Calculated properties

crystal  symmetry  functional  result
La3Cu2Ag  P4/mmm  DFT (r2SCAN)  La 5d PDOS at EF (states/eV/La atom) 0.95; La 4f PDOS at EF (states/eV/La atom) 0.12; Cu 3d PDOS at EF (states/eV/Cu atom) 0.12; Ag 4d PDOS at EF (states/eV/Ag atom) 0.060
C14 YOs₂  P6₃/mmc  DFT (r2SCAN)  Y 4d PDOS at EF (states/eV/Y atom) 0.41; Os 5d PDOS at EF (states/eV/Os atom) 1.19
Mn₂CoZnN  P4/mmm  DFT (r2SCAN)  Mn 3d PDOS at EF (states/eV/Mn atom) 0.34; Co 3d PDOS at EF (states/eV/Co atom) 0.59; Zn 3d PDOS at EF (states/eV/Zn atom) 0.011; N 2p PDOS at EF (states/eV/N atom) 0.12
TaVSn  I4mm  DFT (r2SCAN)  Ta 5d PDOS at EF (states/eV/Ta atom) 0.40; V 3d PDOS at EF (states/eV/V atom) 0.64; Sn 5s PDOS at EF (states/eV/Sn atom) 0.012; Sn 5p PDOS at EF (states/eV/Sn atom) 0.061
ZrTiNi  Pnma  DFT (r2SCAN)  Zr 4d PDOS at EF (states/eV/Zr atom) 1.07; Ti 3d PDOS at EF (states/eV/Ti atom) 0.67; Ni 3d PDOS at EF (states/eV/Ni atom) 0.36
Ta₃FeRu₂  Cmmm  DFT (r2SCAN)  Ta 5d PDOS at EF (states/eV/Ta atom) 0.42; Fe 3d PDOS at EF (states/eV/Fe atom) 0.24; Ru 4d PDOS at EF (states/eV/Ru atom) 0.33
MnNi5Zn2  I4/mmm  DFT (r2SCAN)  Mn 3d PDOS at EF (states/eV/Mn atom) 0.32; Ni 3d PDOS at EF (states/eV/Ni atom) 0.57; Zn 3d PDOS at EF (states/eV/Zn atom) 0.015
CrNi₁₅Cu₄  P4/mmm  DFT (r2SCAN)  Cr 3d PDOS at EF (states/eV/Cr atom) 1.33; Ni 3d PDOS at EF (states/eV/Ni atom) 0.91; Cu 3d PDOS at EF (states/eV/Cu atom) 0.24
CrFe5Ir6  Immm  DFT (r2SCAN)  Cr 3d PDOS at EF (states/eV/Cr atom) 0.53; Fe 3d PDOS at EF (states/eV/Fe atom) 0.33; Ir 5d PDOS at EF (states/eV/Ir atom) 0.37
Sr₃LaTi₄O₁₂  Amm2  r2SCAN+U  Sr 4d PDOS at EF (states/eV/Sr atom) 0.015; La 5d PDOS at EF (states/eV/La atom) 0.028; La 4f PDOS at EF (states/eV/La atom) 0.037; Ti 3d PDOS at EF (states/eV/Ti atom) 0.66; O 2p PDOS at EF (states/eV/O atom) 0.017
Ca2Cu6As5  I4/mmm  DFT (r2SCAN)  Ca 3d PDOS at EF (states/eV/Ca atom) 0.084; Cu 3d PDOS at EF (states/eV/Cu atom) 0.11; As 4s PDOS at EF (states/eV/As atom) 0.026; As 4p PDOS at EF (states/eV/As atom) 0.32
Sc₃S₄  Cmmm  DFT (r2SCAN)  Sc 3d PDOS at EF (states/eV/Sc atom) 0.51; S 3p PDOS at EF (states/eV/S atom) 0.039
TiVPtZn  F-43m  DFT (r2SCAN)  Ti 3d PDOS at EF (states/eV/Ti atom) 0.044; V 3d PDOS at EF (states/eV/V atom) 0.009; Pt 5d PDOS at EF (states/eV/Pt atom) 0.023; Zn 3d PDOS at EF (states/eV/Zn atom) 0.00
L12 TaCo₃  -  DFT (r2SCAN)  Ta 5d PDOS at EF (states/eV/Ta atom) 0.11; Co 3d PDOS at EF (states/eV/Co atom) 0.79
NiRhCu2  C2/m  DFT (r2SCAN)  Ni 3d PDOS at EF (states/eV/Ni atom) 1.27; Rh 4d PDOS at EF (states/eV/Rh atom) 1.40; Cu 3d PDOS at EF (states/eV/Cu atom) 0.24
Sc₄MgRu₂Ga  R-3m  DFT (r2SCAN)  Sc 3d PDOS at EF (states/eV/Sc atom) 0.49; Ru 4d PDOS at EF (states/eV/Ru atom) 0.34; Ga 4s PDOS at EF (states/eV/Ga atom) 0.082; Ga 4p PDOS at EF (states/eV/Ga atom) 0.32
Cu3Si  Pmmm  DFT (r2SCAN)  Cu 3d PDOS at EF (states/eV/Cu atom) 0.10; Si 3p PDOS at EF (states/eV/Si atom) 0.35
ordered AgIn₀.₅Al₀.₅  P4/mmm  DFT (r2SCAN)  Ag 4d PDOS at EF (states/eV/Ag atom) 0.055; In 5s PDOS at EF (states/eV/In atom) 0.13; In 5p PDOS at EF (states/eV/In atom) 0.31; Al 3p PDOS at EF (states/eV/Al atom) 0.33
FeIr₃  I4/mmm  DFT (r2SCAN)  Fe 3d PDOS at EF (states/eV/Fe atom) 0.47; Ir 5d PDOS at EF (states/eV/Ir atom) 0.60
YScAgIn  F-43m  DFT (r2SCAN)  Y 4d PDOS at EF (states/eV/Y atom) 0.88; Sc 3d PDOS at EF (states/eV/Sc atom) 1.19; Ag 4d PDOS at EF (states/eV/Ag atom) 0.063; In 5s PDOS at EF (states/eV/In atom) 0.006; In 5p PDOS at EF (states/eV/In atom) 0.11
VFe₄Ge  C2/m  DFT (r2SCAN)  V 3d PDOS at EF (states/eV/V atom) 0.75; Fe 3d PDOS at EF (states/eV/Fe atom) 0.58; Ge 4s PDOS at EF (states/eV/Ge atom) 0.050; Ge 4p PDOS at EF (states/eV/Ge atom) 0.13
VMoCoPt  Pmmm  DFT (r2SCAN)  V 3d PDOS at EF (states/eV/V atom) 0.71; Mo 4d PDOS at EF (states/eV/Mo atom) 0.61; Co 3d PDOS at EF (states/eV/Co atom) 0.44; Pt 5d PDOS at EF (states/eV/Pt atom) 0.20
Al₂IrO₆  P4₂/mnm  DFT (r2SCAN)  Al 3p PDOS at EF (states/eV/Al atom) 0.007; Ir 5d PDOS at EF (states/eV/Ir atom) 0.46; O 2p PDOS at EF (states/eV/O atom) 0.11
MnNiRh6  P4/mmm  DFT (r2SCAN)  Mn 3d PDOS at EF (states/eV/Mn atom) 0.52; Ni 3d PDOS at EF (states/eV/Ni atom) 1.10; Rh 4d PDOS at EF (states/eV/Rh atom) 1.23